At the r²SCAN level, V3Cr3As2 in R32 shows a n(V 3d) per atom summed over filled states of 4.1, an EF-referenced center of mass of the occupied V 3d partial DOS of -2.25 eV, a n(Cr 3d) per atom summed over filled states of 5.4, an EF-referenced center of mass of the occupied Cr 3d partial DOS of -2.23 eV, a n(As 4s) per atom summed over filled states of 1.4 and an EF-referenced center of mass of the occupied As 4s partial DOS of -13.15 eV.
At the r²SCAN level, Sc₃SnN in Cmmm, orthorhombic shows a n(Sc 3d) per atom summed over filled states of 1.8, an EF-referenced center of mass of the occupied Sc 3d partial DOS of -2.38 eV, a n(Sn 5s) per atom summed over filled states of 1.4, an EF-referenced center of mass of the occupied Sn 5s partial DOS of -8.17 eV, a n(Sn 5p) per atom summed over filled states of 3.3 and an EF-referenced center of mass of the occupied Sn 5p partial DOS of -2.82 eV.
At the r2SCAN+rVV10 level, LaTe in P6₃/mmc, hexagonal shows a n(La 5d) per atom summed over filled states of 2.2, a n(La 4f) per atom summed over filled states of 0.2, an EF-referenced center of mass of the occupied La 4f partial DOS of -2.34 eV, a n(Te 5s) per atom summed over filled states of 1.6, an EF-referenced center of mass of the occupied Te 5s partial DOS of -12.12 eV and a n(Te 5p) per atom summed over filled states of 4.4.
At the r2SCAN+rVV10 level, NiIrSb₆ in C2/m, monoclinic shows a n(Sb 5p) per atom summed over filled states of 3.3 and an EF-referenced center of mass of the occupied Sb 5p partial DOS of -3.80 eV.
According to r²SCAN, Ba₈SrIn₂ in Imm2, orthorhombic has a n(Ba 5p) per atom summed over filled states of 6.0, an EF-referenced center of mass of the occupied Ba 5p partial DOS of -14.56 eV, a n(In 5s) per atom summed over filled states of 1.7, an EF-referenced center of mass of the occupied In 5s partial DOS of -4.82 eV, a n(In 5p) per atom summed over filled states of 3.4 and an EF-referenced center of mass of the occupied In 5p partial DOS of -0.75 eV.
According to r2SCAN+rVV10, C₁₅H₁₅ClCuN₃ in Cmc2₁, orthorhombic has a n(C 2p) per atom summed over filled states of 2.5, a C 2p-band center vs. VBM (occupied states) of -5.69 eV, a n(Cl 3p) per atom summed over filled states of 5.7 and a Cl 3p-band center vs. VBM (occupied states) of -2.44 eV.
According to r2SCAN+rVV10, C₇H₅F₂NO in P2₁, monoclinic has a n(N 2p) per atom summed over filled states of 3.8, a N 2p-band center vs. VBM (occupied states) of -5.87 eV, a n(F 2p) per atom summed over filled states of 5.3 and a F 2p-band center vs. VBM (occupied states) of -5.90 eV.
According to r2SCAN+rVV10, Ti₂PTe₂ in R3̄m, rhombohedral has a n(Te 5p) per atom summed over filled states of 4.3 and an EF-referenced center of mass of the occupied Te 5p partial DOS of -2.71 eV.
At the r²SCAN level, BaBe(PO₄)F in Cc, monoclinic shows a n(Ba 5p) per atom summed over filled states of 5.9, a Ba 5p-band center vs. VBM (occupied states) of -9.87 eV, a n(P 3p) per atom summed over filled states of 1.1, a P 3p-band center vs. VBM (occupied states) of -4.73 eV, a n(O 2p) per atom summed over filled states of 5.1 and an O 2p-band center vs. VBM (occupied states) of -2.37 eV.
At the r²SCAN level, Y₅Ge₂Bi in I4/mcm, tetragonal shows a n(Y 4d) per atom summed over filled states of 2.0, an EF-referenced center of mass of the occupied Y 4d partial DOS of -1.85 eV, a n(Ge 4s) per atom summed over filled states of 1.4, an EF-referenced center of mass of the occupied Ge 4s partial DOS of -8.49 eV, a n(Ge 4p) per atom summed over filled states of 3.2 and an EF-referenced center of mass of the occupied Ge 4p partial DOS of -2.26 eV.
According to r²SCAN, Sc₂NiPt in Fm3̄m, cubic has a n(Sc 3d) per atom summed over filled states of 1.9, an EF-referenced center of mass of the occupied Sc 3d partial DOS of -2.66 eV, a n(Ni 3d) per atom summed over filled states of 8.9, an EF-referenced center of mass of the occupied Ni 3d partial DOS of -1.86 eV, a n(Pt 5d) per atom summed over filled states of 9.0 and an EF-referenced center of mass of the occupied Pt 5d partial DOS of -4.15 eV.
According to r2SCAN+rVV10, C₁₀H₁₀N₈Ni in P1̄, triclinic has a n(Ni 3d) per atom summed over filled states of 8.3, a Ni 3d-band center vs. VBM (occupied states) of -1.73 eV, a n(C 2p) per atom summed over filled states of 2.9, a C 2p-band center vs. VBM (occupied states) of -5.78 eV, a n(N 2p) per atom summed over filled states of 3.3 and a N 2p-band center vs. VBM (occupied states) of -5.08 eV.
According to r²SCAN, Sr₂Zn₄AlSn₃ in P4̄m2, tetragonal has a n(Sn 5p) per atom summed over filled states of 3.9 and an EF-referenced center of mass of the occupied Sn 5p partial DOS of -2.78 eV.
At the r2SCAN+rVV10 level, C₁₃H₁₂F₃IN₂ in P1̄, triclinic shows a n(C 2p) per atom summed over filled states of 2.7, a C 2p-band center vs. VBM (occupied states) of -5.52 eV, a n(H 1s) per atom summed over filled states of 0.7, a H 1s-band center vs. VBM (occupied states) of -5.88 eV, a n(N 2p) per atom summed over filled states of 3.3 and a N 2p-band center vs. VBM (occupied states) of -4.23 eV.
According to r²SCAN, Mg₂CuAgBi₂ in Pm, monoclinic has a n(Bi 6p) per atom summed over filled states of 4.3 and an EF-referenced center of mass of the occupied Bi 6p partial DOS of -3.17 eV.
According to r²SCAN, Cu3Cr8SnS16 in R3m has a n(Cu 3d) per atom summed over filled states of 9.6, an EF-referenced center of mass of the occupied Cu 3d partial DOS of -1.98 eV, a n(Cr 3d) per atom summed over filled states of 4.7, an EF-referenced center of mass of the occupied Cr 3d partial DOS of -2.46 eV, a n(Sn 5s) per atom summed over filled states of 1.2 and an EF-referenced center of mass of the occupied Sn 5s partial DOS of -9.47 eV.
At the r2SCAN+U level, Na₉FeMo₆O₂₄ in R3̄, rhombohedral shows a n(Fe 3d) per atom summed over filled states of 5.6, a Fe 3d-band center vs. VBM (occupied states) of -5.49 eV, a n(Mo 4d) per atom summed over filled states of 3.4, a Mo 4d-band center vs. VBM (occupied states) of -3.56 eV, a n(O 2p) per atom summed over filled states of 4.9 and an O 2p-band center vs. VBM (occupied states) of -1.91 eV.
At the r²SCAN level, P4ON6 in Pnnm shows a n(P 3p) per atom summed over filled states of 1.4, a P 3p-band center vs. VBM (occupied states) of -6.91 eV, a n(O 2p) per atom summed over filled states of 4.7, an O 2p-band center vs. VBM (occupied states) of -4.90 eV, a n(N 2p) per atom summed over filled states of 4.3 and a N 2p-band center vs. VBM (occupied states) of -3.58 eV.
According to r²SCAN, HfZr2Ir in I-42m has a n(Hf 5d) per atom summed over filled states of 3.0, an EF-referenced center of mass of the occupied Hf 5d partial DOS of -1.82 eV, a n(Zr 4d) per atom summed over filled states of 3.1, an EF-referenced center of mass of the occupied Zr 4d partial DOS of -1.82 eV, a n(Ir 5d) per atom summed over filled states of 7.9 and an EF-referenced center of mass of the occupied Ir 5d partial DOS of -3.38 eV.
At the r2SCAN+rVV10 level, C₁₆H₁₄BaO₈ in C2/c, monoclinic shows a n(O 2p) per atom summed over filled states of 4.8 and an O 2p-band center vs. VBM (occupied states) of -2.91 eV.
At the r²SCAN level, MgPtAl₄ in Cmcm, orthorhombic shows a n(Pt 5d) per atom summed over filled states of 9.1, an EF-referenced center of mass of the occupied Pt 5d partial DOS of -4.74 eV, a n(Al 3p) per atom summed over filled states of 2.3 and an EF-referenced center of mass of the occupied Al 3p partial DOS of -3.79 eV.
According to r²SCAN, CsK₂BO₃ in Pmmn, orthorhombic has a n(Cs 5p) per atom summed over filled states of 5.9, a Cs 5p-band center vs. VBM (occupied states) of -8.33 eV, a n(K 3p) per atom summed over filled states of 5.9, a K 3p-band center vs. VBM (occupied states) of -13.04 eV, a n(B 2p) per atom summed over filled states of 1.1 and a B 2p-band center vs. VBM (occupied states) of -3.71 eV.
At the r2SCAN+rVV10 level, Ge₅AsTe₄ in I4/mmm, tetragonal shows a n(Ge 4s) per atom summed over filled states of 1.8, an EF-referenced center of mass of the occupied Ge 4s partial DOS of -7.52 eV, a n(Ge 4p) per atom summed over filled states of 2.2, a n(As 4s) per atom summed over filled states of 1.7, an EF-referenced center of mass of the occupied As 4s partial DOS of -10.45 eV and a n(As 4p) per atom summed over filled states of 3.4.
According to r²SCAN, ordered IrSn₀.₇₅Ge₀.₂₅ in Pm, monoclinic has a n(Ir 5d) per atom summed over filled states of 8.2, an EF-referenced center of mass of the occupied Ir 5d partial DOS of -2.69 eV, a n(Sn 5s) per atom summed over filled states of 1.4, an EF-referenced center of mass of the occupied Sn 5s partial DOS of -7.98 eV, a n(Sn 5p) per atom summed over filled states of 2.5 and an EF-referenced center of mass of the occupied Sn 5p partial DOS of -3.85 eV.
At the r²SCAN level, La₆ScIn₅ in P2/m, monoclinic shows a n(La 5d) per atom summed over filled states of 2.2, an EF-referenced center of mass of the occupied La 5d partial DOS of -1.51 eV, a n(La 4f) per atom summed over filled states of 0.1, an EF-referenced center of mass of the occupied La 4f partial DOS of -0.86 eV, a n(Sc 3d) per atom summed over filled states of 1.5 and an EF-referenced center of mass of the occupied Sc 3d partial DOS of -0.83 eV.
According to r²SCAN, Ni6PdPt3 in P21/m has a n(Ni 3d) per atom summed over filled states of 8.7, an EF-referenced center of mass of the occupied Ni 3d partial DOS of -2.17 eV, a n(Pd 4d) per atom summed over filled states of 9.3, an EF-referenced center of mass of the occupied Pd 4d partial DOS of -3.29 eV, a n(Pt 5d) per atom summed over filled states of 9.0 and an EF-referenced center of mass of the occupied Pt 5d partial DOS of -3.75 eV.
At the r²SCAN level, Mg₃PtCu₂ in P3̄m1, trigonal shows a n(Pt 5d) per atom summed over filled states of 9.5, an EF-referenced center of mass of the occupied Pt 5d partial DOS of -3.43 eV, a n(Cu 3d) per atom summed over filled states of 9.9 and an EF-referenced center of mass of the occupied Cu 3d partial DOS of -3.11 eV.
At the r²SCAN level, La2MnCu3Ge4 in P-4m2 shows a n(Cu 3d) per atom summed over filled states of 9.7, an EF-referenced center of mass of the occupied Cu 3d partial DOS of -3.44 eV, a n(Ge 4s) per atom summed over filled states of 1.5, an EF-referenced center of mass of the occupied Ge 4s partial DOS of -8.65 eV, a n(Ge 4p) per atom summed over filled states of 3.1 and an EF-referenced center of mass of the occupied Ge 4p partial DOS of -2.92 eV.
According to r²SCAN, Sr₄PdTi₃O₁₂ in P1̄, triclinic has a n(Pd 4d) per atom summed over filled states of 7.8, a Pd 4d-band center vs. VBM (occupied states) of -4.01 eV, a n(Ti 3d) per atom summed over filled states of 2.0, a Ti 3d-band center vs. VBM (occupied states) of -3.29 eV, a n(O 2p) per atom summed over filled states of 5.0 and an O 2p-band center vs. VBM (occupied states) of -2.27 eV.
At the r²SCAN level, GdCuOTe in P4/nmm, tetragonal shows a n(O 2p) per atom summed over filled states of 4.8, an O 2p-band center vs. VBM (occupied states) of -4.55 eV, a n(Te 5s) per atom summed over filled states of 1.7, a Te 5s-band center vs. VBM (occupied states) of -11.91 eV, a n(Te 5p) per atom summed over filled states of 4.8 and a Te 5p-band center vs. VBM (occupied states) of -3.42 eV.
At the r2SCAN+rVV10 level, BaSrCdBiSb in Cmc2₁, orthorhombic shows a n(Ba 5p) per atom summed over filled states of 6.0, a Ba 5p-band center vs. VBM (occupied states) of -13.54 eV, a n(Cd 4d) per atom summed over filled states of 10, a Cd 4d-band center vs. VBM (occupied states) of -8.89 eV, a n(Bi 6s) per atom summed over filled states of 1.8 and a Bi 6s-band center vs. VBM (occupied states) of -10.14 eV.
According to r2SCAN+rVV10, β-KrF2 in P42/mnm has a n(Kr 4p) per atom summed over filled states of 4.8, a Kr 4p-band center vs. VBM (occupied states) of -3.59 eV, a n(F 2p) per atom summed over filled states of 5.4 and a F 2p-band center vs. VBM (occupied states) of -1.89 eV.